With PET-OMAD-S (machine-learned potential), we obtain for Sc$_3$Pd$_2$Zn$_3$Si (P$\bar{6}$2m, #189) a G$_{VRH}$ of 35.28 GPa, a Hill-averaged Young's modulus of 94.77 GPa, an elastic stiffness constant C$_{11}$ of 165.1 GPa, an elastic stiffness constant C$_{12}$ of 66.53 GPa, an elastic stiffness constant C$_{13}$ of 93.57 GPa and an elastic stiffness constant C$_{33}$ of 98.28 GPa.